Calculated properties

r2SCAN+rVV10 predicts that the reaction Ta-N + H2 → Ta-H + H-N of one molecule with one Ta-N bond in amorphous-phase Ta3N5 (at one 2.15 Å bond picked as typical, with the attacked Ta bonded to 6 N, and the leaving N to 4 Ta at angles of 77°, 103° and 163° to the bond, with the molecule beside it, before it reacts) (remark: a learned potential made the glass; other bonds change too) has a Bader effective charge of the Ta being attacked of 2.55 e, a partial charge (Bader) on the leaving N of -1.57 e, a Bader charge of the molecule-derived attacking H of -0.01 e and a q_Bader(transferred H) of -0.02 e.

ωB97M-V//r2SCAN+rVV10 predicts that the reaction Sb2(g) → Sb2* (adsorption of a growth species) on GaAs(110) clean surface (surface supercell of 1.35 nm²) (remark: not checked against measurements; its electronic state is in doubt) has an Ead (< 0 for a bound adsorbate) of -1.64 eV.

DD-r2SCAN gives a pair made of substitutional Mn on the Ga site and substitutional S on the N site in wurtzite gallium(III) nitride in P63mc, hexagonal (total spin moment of 3 μB in the +2 charge state and 4 μB in the +1 charge state) (remark: the pair isn't bound at some charges; such values missed their lab check) a vertical transition energy for radiative electron capture, initial charge state +2 of 2.61 eV and an optical ionization energy (vertical) for hole detrapping from charge +2 of 1.08 eV.

binary-encounter-Bethe (BEB) theory on G0W0 levels//ωB97X-D3(BJ) predicts that gaseous GaFCl2 (name: dichlorofluorogallium) (remark: not checked against measurements) has an electron ionization (EI) cross-section peak energy of 84 eV.

rev-vdW-DF2//r2SCAN+rVV10 predicts that the etch step (*O)2SiF2 + HF(g) + NH3(g) → (*O)SiF3 + *OH + NH3(g) (HF breaking the Si-O back bond, with NH3 as the proton's relay; once the site has reacted with 1 HF) on amorphous SiO2 with 1.4 × 10¹⁴ free OH groups/cm² (central Si with r(Si–F) = 1.58, 1.58 Å and r(Si–O) = 1.59, 1.60 Å before reaction, scissile bond 1.60 Å, A_cell = 1.45 nm²) (remark: not checked against measurements; a better way to the gas may need less; one patch of a glass that a learned potential made; one site of one small amorphous model; the surface is metastable, as it has a lower form) has an energy required to desorb the volatile reaction product of 0.69 eV.

r2SCAN on HSE06 geometries predicts that substitutional Zn on the Si site in zinc-blende Si0.5Ge0.5 (an ordered alloy, charge -1, spin 1/2, about Cs symmetry, nucleus: Zn with 4 Ge at 2.38 to 2.50 Å, part of the defect, 2.5 Å from the atom with the most spin) (remark: probably depends on the cell's size; the isotropic part lacks core polarization) has an isotropic hyperfine coupling constant of ⁶⁷Zn of -9.07 MHz and an axial hyperfine parameter b(⁶⁷Zn) (where A∥ = a + 2b) of 6.57 MHz.

ωB97M-V/SMD//B3LYP-D4 gives water-induced Si–Si bond scission in the Si(SiH3)(OH)2-SiH3 cluster model of silicon in aqueous solution (in pure water, 4 extra waters treated explicitly, associative pathway other than the most favorable one found) (remark: this method missed its lab check) an overall free-energy barrier ΔG‡ (25 °C, largest climb from the reactants or any earlier minimum) of 89.7 kJ mol⁻¹.

r2SCAN+rVV10 predicts that an isolated Mg adatom at the A-type step (square microfacet) of Au(111) (remark: this method missed its lab check on barriers; the adatom is metastable, as it's lower once it enters or rearranges the surface) has a diffusion barrier for hops on the terrace above the step of 0.069 eV, a hop barrier for an adatom attached at the step's foot, moving along the step of 0.425 eV, an activation energy for hopping down over the step edge, starting at the upper edge of 0.303 eV, a Schwoebel barrier for hopping over the step edge (descent saddle less terrace saddle) of 0.260 eV, an energy barrier for an adatom at the upper step edge to descend by exchange with a step-edge atom of 0.044 eV and an ESB for descent by exchange (descent transition state relative to terrace transition state) of 0.001 eV.

harmonic transition-state theory on RPBE//rev-vdW-DF2 predicts that the ALD surface step MoO2I2* + H* → MoO2I* + HI* on Mo(110) with 10.7 nm⁻² of preadsorbed H (A = 1.12 nm²) (remark: it may split as it lands; the path's real top is probably higher; only an estimate, as no saddle converged; may be too fast, as any rise to the separated fragments isn't counted) has a log10 of the forward rate constant in s⁻¹ at 200 °C, per site at unit coverages of -12.5, a log10 of the forward rate constant in s⁻¹ at 300 °C, per site at unit coverages of -8.0 and a log10 of the forward rate constant in s⁻¹ at 400 °C, per site at unit coverages of -4.8.

ωB97M-V/SMD//B3LYP-D4 with no outer waters predicts that the aqueous conversion of [VO(NH3)(OH)(H2O)3]⁺ (distorted octahedral, doublet) to [VO(NH3)(OH)(H2O)2]⁺ (trigonal bipyramidal, doublet) (balanced by liquid water) (remark: not checked against measurements) has a ΔG°(25 °C) of 0.9 kJ mol⁻¹.

PBEsol predicts that Hf on Pt's site at the 1/2⟨110⟩ edge dislocation in Pt in Fm-3m (Burgers vector 1/2⟨110⟩, line along ⟨112⟩, glide plane (111), one defect per 9.6 Å of line) (remark: the same calculation in r2SCAN missed its lab check in other metals) has a binding energy to the dislocation (positive = attractive) of 0.37 eV.

rev-vdW-DF2 gives the reaction EtCpH* → (EtCp)* + H* on Si-terminated NiSi2(111) precovered with 13.0 Si per nm² (1.15 nm² cell, EtCpH: 1-ethylcyclopentadiene) (remark: the barrier may be too high, as the path starts above the reactants' lowest state; the surface itself rearranges) a carbon-hydrogen distance in the activated complex (bond being broken) of 1.35 Å, an imaginary frequency of the transition state (magnitude, rigid slab) of 648 1/cm, a Bader charge on the adsorbate in the transition state (net) of -0.62 e and a ZPVE correction to the forward barrier height of -0.20 eV.

r2SCAN predicts that C on Ge's site next to Ga on Ge's site in diamond-cubic Ge in Fd-3m (at the measured lattice, charge -1, C3v symmetry, local vibrational mode: the 2nd highest of 2) has a proportion of the vibrational mode's kinetic energy localised on the carbon of the defect of 0.94, a kinetic energy distribution (KED) fraction for one gallium atom 2.12 Å from the defect's carbon of 0.03 and an angle of the mode eigenvector to a ⟨111⟩ axis at the defect's carbon atom of 1 degrees.

HSE06 predicts that P on C's site next to interstitial C in 4H-SiC in P63mc (on the hexagonal site of C, net spin 0 μB at charge +1 and 1 μB at charge 0) (remark: may be a broken-symmetry spin state; it has rearranged away from the named sites; such values missed their lab check) has an emission FWHM at 0 K for hole capture in charge state 0 of 0.33 eV.

DD-r2SCAN gives a pair made of substitutional Mg on the Al site and substitutional Y on the Al site in wurtzite aluminium nitride (charge-state-specific ground-state geometry) (remark: not checked against measurements) an algebraically smallest eigenvalue of Pij, the elastic dipole tensor, in the 0 charge state (positive if the crystal expands) of 15.1 eV, a second-largest principal component of the elastic dipole tensor for charge state 0 (positive if the defect expands the lattice) of 26.5 eV and a P1 in the 0 charge state (elastic dipole principal values ordered P1 ≥ P2 ≥ P3, positive for dilatation of the crystal) of 27.5 eV.

r2SCAN gives an O atom (bonded to 1 In and 2 Ga at 1.84 to 2.07 Å) in amorphous indium-gallium oxide (1:5 In:Ga) (pristine structure from quench run 7) (remark: such values missed their lab check; a learned potential made the glass) a ¹⁷O quadrupolar coupling constant C_Q of 4.70 MHz and an asymmetry parameter of the nuclear quadrupole interaction of 0.17.

harmonic transition-state theory on optB88-vdW//rev-vdW-DF2 predicts that the elementary step SiH4(ads) + Br(ads) → SiH3(ads) + HBr(ads) on tetragonal MoSi2(112) (Si termination) precovered with 6.5 Br nm⁻² (A = 1.24 nm²) (remark: the same calculation in rev-vdW-DF2 missed its lab check on clean surfaces' barriers; the surface itself rearranges; the layer rearranges into a higher form than its reference, and a lower one may exist; the layer has a lower arrangement that the search missed) has a base-10 logarithm of the per-site reverse rate constant in s⁻¹ at 300 °C and unit coverages of 1.8.

RPBE//rev-vdW-DF2 gives AlCl3 adsorbed on Al/Ni-terminated NiAl(110) precovered with 3.0 (EtCp) per nm² (1.64 nm² cell) (remark: the same calculation in rev-vdW-DF2 missed its lab check on clean surfaces; the clean surface's cell may differ in width; it binds differently on the clean surface) a change in E_ads with respect to the pristine surface (positive = less strongly bound) of 0.62 eV.

a mean-field microkinetic model on RPBE//rev-vdW-DF2 (worse than guessing on published processes) gives the thermal ALD process Co(iPr-amd)2 → Si2H6 for CoSi2 on CoSi2(110) with mixed Co/Si termination (doses: 10 Pa for 2 s then 100 Pa for 10 s, with 5 s purges, iPr-amd: N,N'-diisopropylacetamidinate) (remark: this model missed its lab check; the precursor already loosens a ligand as it lands; the model has no sink for the precursor's carbon, so any that stays limits growth; the precursor may be bound too weakly, as this method favours another spin; no growth of CoSi2; that may be false, as this functional puts deposition too far uphill; not yet steady) a net Co GPC at 100 °C of 0.00 atoms/nm² and a net Si GPC at 100 °C of 0.0083 atoms/nm².

ωB97X-D3(BJ) gives gaseous WF5(NiPr2)⁻ (doublet, anion of: (diisopropylamido)pentafluorotungsten) a minimum center–ligand bond length r(W–F) of 1.898 Å, a longest center-to-ligand W–F distance of 1.960 Å, a W–N separation of 1.967 Å, a minimum bond angle θ(F–W–F) of 86 degrees, a largest fluorine–tungsten–fluorine bond angle of 176 degrees and a narrowest F–W–N angle of 91 degrees.

DLPNO-CCSD(T)/CBS//B3LYP-D4 plus ωB97M-V/SMD solvation predicts that the aqueous cleavage of the Si-Si bond of SiHF2-SiH3 (a cluster model of silicon) by HF with H3O⁺ (3 further explicit waters, etchant at 1 mol/L, its parts already together, associative path) (remark: this method missed its lab check; the change with temperature is unreliable) has a log10 of the Eyring rate constant per bond (s⁻¹) at 80 °C and 1 M preassociated etchant of -6.2.

rev-vdW-DF2//r2SCAN+rVV10 predicts that the reaction N(g) → N(surface) on initially unpassivated niobium (110) surface with nitrogen adsorbed to an areal density of 9.8 atoms/nm² (cell area 0.92 nm²) (remark: r2SCAN+rVV10 missed its lab check; a rebuilt layer, which a real surface needn't reach) has a coverage-averaged reaction energy, 0 → this coverage of -7.81 eV.

r2SCAN predicts that InSb (F-43m) with C on 1.56% of the Sb sites (2.3×10²⁰ cm⁻³) (periodic array of neutral dopants, at the undoped r2SCAN+rVV10 lattice, no spin-orbit coupling) (remark: not checked against measurements; the doped cell's gap is inverted) has an εv − εF of 0.120 eV and an EC − EF of 0.104 eV.

RPBE on rescaled r2SCAN geometries predicts that cleavage along a (100) plane doped with Cr at Cu sites in copper (Cu) in Fm-3m, cubic (1 Cr per 4 primitive in-plane unit cells (planar density 3.92 × 10¹⁴ cm⁻²), electrically neutral cell, fracture plane between layers initially 1.79 Å apart) (remark: not checked against measurements) has a change in rigid work of separation per Cr atom relative to the pure crystal of 0.15 eV, a rigid-block cohesive strength estimated at the separation of maximum traction in r2SCAN of 18.4 GPa and a relative shift of the maximum traction from the pure-crystal value, estimated at the opening of maximum traction in r2SCAN of 0.8 %.